DFT results

- Ba3Si2GeO9 (#166): LDA (remark: doubtful: the cell and its end members may not have kept one structure) ΔH_mix relative to BaSiO3 (R-3m) and BaGeO3 (R-3m) 29.40 meV/atom